1. nitrided SiO2 layer on the basal faces of 4H-SiC, interstitial H (charge +1; 1.1 Å into the amorphous SiO2 from the interface at the Si face (0001) of 4H-SiC; nearest its centre are H at 0.0 Å, C at 1.1 Å and H at 1.8 Å) in a stack: PBEsol on HSE06 geometries (remark: atoms' shifts narrowly missed their lab check; one small model of the interface) initial-state contribution to the defect-induced Si 2p binding-energy shift of an atom 3.9 Å from the defect's center 0.50 eV
2. NH3* dissociation to NH2* + H* on CH2CHCH2/Mo(321) with 2.7 CH2CHCH2 species/nm², slab cell with a surface area of 1.11 nm²: rev-vdW-DF2 d(N–H) at the transition state for the bond being cleaved 1.34 Å, magnitude of the imaginary frequency at the transition state in the rigid-slab approximation 1296 1/cm, total net Bader charge of the adsorbed species in the TS geometry -0.30 e, zero-point vibrational energy correction to the forward reaction barrier -0.17 eV
3. gas-phase reaction CF2C(OH)CHC(CF3)OH → CF2C(O)CHC(CF3)OH + H: optB88-vdW//PBE0-D3(BJ) (remark: not checked against measurements) reaction enthalpy at 298 K 276.3 kJ mol⁻¹
4. O/Ru(0001) at θ = 1/4 ML, hcp hollow sites, (2×2), gain peak (mostly the symmetric C-H stretch of CH3 bonded to Ru) in the infrared difference spectrum (after less before, reacting groups only, field normal to the surface, 20 cm-1 line width) of the step InMe3 → InMe2* + Me*, 1.0 nm² per periodic cell: r2SCAN+rVV10 (remark: not checked against measurements; the product may have lower forms) infrared intensity per cell of a single line as high as the gain peak 16 km/mol
5. bare (0001)-oriented β-Si3N4 surface, Si atom (in C6H17N2Si; bonded to 2 C and 2 N, and to N of the surface) of reacted SiMe2(NMe2)2 (split into C6H17N2Si (on N and Si) and H (on N)), surface coverage 0.67 nm⁻²: HSE06 ΔSCF on r2SCAN+rVV10 geometries (remark: its lab check passed, but had no case like this; the surface is metastable, as it has a lower form; other products may be lower) Si 2p3/2 BE (vs. E_vac of the adsorbate-free surface, one-point calibration to experiment) 107.69 eV, Si 2p3/2 binding energy shift relative to the substrate peak 0.88 eV
6. hydroxylated monoclinic HfO2(-111) with terminal and bridging OH densities of 2.3 and 2.3 nm⁻² respectively, band of the bend of OH bonded to two Hf (mixed with the bend of CH bonded to two C and Hf; one mode per cell) at the reacting site after the step O-H* + HfCp2Cl2 → O-Hf(C5H5)2Cl* + HCl, 1.3 nm² per periodic cell: r2SCAN+rVV10 (remark: the product may have lower forms) proportion of the band due to the named motion 80 %
7. wurtzite-type Zn0.67Mg0.33O containing Al at 4.17% of cation sites and charge-balancing cation vacancies at 2.08% of cation sites, fully relaxed, one Zn29Mg16Al2O48 SQS, uniform switching through the layered hexagonal (P6_3/mmc) structure: r2SCAN (remark: the same calculation in r2SCAN+rVV10 missed its lab check; real films switch at far lower fields) intrinsic switching field from the maximum slope of the energy path, forward 13.0 MV/cm, Ec,int from the path's maximum slope, backward direction 11.2 MV/cm
8. SiH2I* → SiHI* + H* on the Sc/Si-terminated ScSi(010) surface (lattice constants c < a < b): r2SCAN+rVV10//rev-vdW-DF2 (remark: the same calculation in rev-vdW-DF2 missed its lab check; a bond is so stretched that an adsorbate may be little more than its pieces; the barrier may be far too high, as the path may not begin at the reactant's lowest pose; only an estimate, as no saddle converged; a reactant or product has no intact minimum) activation energy (Ea) relative to the adsorbed reactant state 0.33 eV
9. breaking of the Si–O bond of Si(OH)2–O by water, with NH3 as helper, in aqueous solution, in the Si(OH)2O(SiH2O)3 ring representing SiO2, extra explicit waters: 3, etchant: 1 M, mechanism: associative: ωB97M-V/SMD//B3LYP-D4 (remark: this method missed its lab check) ΔG‡(25 °C, largest rise from reactants or any earlier minimum) 62.6 kJ mol⁻¹, decadic logarithm of the Eyring–Polanyi rate per bond in s⁻¹ at 25 °C with etchant at 1 mol dm⁻³ 1.8, decimal logarithm of the second-order Eyring rate coefficient per bond in dm³ mol⁻¹ s⁻¹ at 25 °C and infinite dilution 1.8
10. interstitial hydrogen in amorphous indium tin zinc oxide (In:Sn:Zn = 4:1:1), averaged across samples, EF at the CBM, relative to half the H2 energy: HSE06 (relaxed in HSE06) (remark: a learned potential made the glass; not checked against measurements) formation energy E^f[X^q] of the lowest-energy site, q = +1 -1.55 eV, defect formation energy at the lowest-energy site (q = -1, only the hydride counted for q = -1) 1.09 eV
11. the reaction Si2H6* → SiH3SiH2* + H* on Si-terminated TaSi2(10-12) precovered with 7.9 CH3O per nm², 1.53 nm² cell: r2SCAN+rVV10//rev-vdW-DF2 (remark: the same calculation in rev-vdW-DF2 missed its lab check on clean surfaces' barriers; the layer has a lower arrangement that the search missed; the surface itself rearranges; counts from the reactant's rearranged layer; the top may be too high, as its layer is in a higher form than the reactant's; the search may have missed a lower arrangement of the layer; may include a further rebuilding of the surface; the barrier may be far too high, as the top wasn't joined to the reactant; any barrier to entering the layer is left out; no saddle, as the path falls straight to the products) highest energy on the proposed pathway, relative to the vapour-phase reactant 0.26 eV
12. zincblende gallium arsenide, point defect Ta_Ga, charge 0, spin 1, about Td symmetry, nucleus: Ta with 4 As at 2.52 Å, part of the defect and with the most spin: PBEsol on HSE06 geometries Voronoi atomic spin population ρ 1.320 electrons
13. bare Pt(111), O atom (bonded to 3 Pt of the surface) of reacted N2O (split into N2 (on Pt) and O (on Pt)), coverage 0.94 per nm²: PBEsol ΔSCF on r2SCAN+rVV10 geometries (remark: other products may be lower) O 1s core-level binding energy (CLBE, Fermi-level reference, aligned to one measured peak) 530.31 eV
14. thermally activated ALD of MoSi2 on the silicon-terminated (10-11) plane of its hexagonal form, dosing MoOCl4 and then SiH2I2, doses: 10 Pa for 2 s then 100 Pa for 10 s, with 5 s purges: a mean-field microkinetic model on RPBE//rev-vdW-DF2 (worse than guessing on published processes) (remark: this model missed its lab check; some by-products' volatility is assumed; saturation is unsure, as dense layers rebuild the surface; no growth of MoSi2, with solid MoCl2 favoured; that may be false, as this functional puts deposition too far uphill) net Mo GPC at 100 °C -0.021 atoms/nm², net Si GPC at 100 °C -0.042 atoms/nm²
15. AlN(10-10) fully covered with Al-OH and N-H groups (one OH per top Al, one H per top N), surface O atom (bonded to Al, and to Ti of the adsorbate; level with the adsorbate-free surface's top heavy atom) beside the adsorbed product of the step O-H* + Ti(NMe2)4 → O-Ti(NMe2)3* + HNMe2, surface coverage 1.08 nm⁻²: r2SCAN on r2SCAN+rVV10 geometries (remark: the surface is metastable, as it has a lower form; the product may have lower forms) ground-state partial charge on O from Bader analysis -1.39 e, Bader charge on core-ionised O, counting the hole's positive charge -0.83 e
16. rutile TiO2 with 1 Ti replaced by Zn and 1 by W in a supercell of 16 formula units, lowest-energy ordering among those sampled, stress-free, SG Fmm2, parent rutile axes labelled so that a ≤ b: LDA (remark: not checked against measurements) a 4.566 Å, unit-cell dimension b 4.566 Å, unit-cell edge length c 2.928 Å, volume per formula unit 30.51 Å^3, max(abs(α − 90°), abs(β − 90°), abs(γ − 90°)) 0.3 °